Computed values

Q: What does vdW-DF-cx give for Ti2CN [R-3m]?
A: The mean density of states in a window of roughly ±0.4 eV centred on E_F is 0.336 states/eV per atom.